DFT results

The (100) surface plane of Ni3AuIn2 in I4mm, no. 107 (5.8 Å thin film) was studied in r2SCAN meta-GGA, where its E_vac − E_F equals 4.55 eV.